DFT results

[LDA] orthorhombic molybdenum digermanide, (001) slab, 12.8 Å thick film: work function = 3.97 eV
[PBEsol] rhombohedral lanthanum oxide fluoride, (112̄0) slab, 8.0 Å thick film: electron affinity = 1.12 eV